First-principles data

A-type Y2O3 [P-3m1] by DFT (r2SCAN) (remark: the crystal is unstable) -> negative of the reaction energy with ice 0.71 eV per molecule
hexagonal YAlO3 [P63/mmc] by DFT (r2SCAN) (remark: the crystal is unstable) -> negative of the reaction energy with ice 2.60 eV per molecule
scheelite-type YVO4 [I41/a] by DFT (r2SCAN) -> negative of the reaction energy with ice 0.00 eV per molecule
alpha-niobium oxyphosphate by DFT (r2SCAN) -> negative of the reaction energy with ice 0.00 eV per molecule
tetragonal LaVO4 [I41/amd] by DFT (r2SCAN) -> negative of the reaction energy with ice 0.00 eV per molecule
ferroelectric orthorhombic zirconia by DFT (r2SCAN) -> negative of the reaction energy with ice 0.00 eV per molecule
yttrium phosphate [I-42m, no. 121] by DFT (r2SCAN) (remark: the crystal is unstable) -> negative of the reaction energy with ice 0.18 eV per molecule
SrCeV2O8 [I-4m2, no. 119] by DFT (r2SCAN) -> negative of the reaction energy with ice 0.00 eV per molecule